* marcasite-type FeP2(010) surface, film 11.3 angstroms in thickness: PW91 (remark: doubtful) calculated smallest direct gap 0.305 eV
* orthorhombic SnGeSi [#25], substitutional In impurity at the Sn site (In_Sn) (site 3 of 4), doped with 25% indium: DFT-r2SCAN density of states within about 0.4 eV of the Fermi level 0.110 states/eV per atom
* TiPdSi2 [P21/m], (010) surface, 5.3 Å film: DFT-PBEsol work function 4.43 eV
* GaAl2In3S3Se3, sheet: PET-MAD-S 1.6 (machine-learned potential) mean in-plane Young's modulus of the sheet 64.52 N/m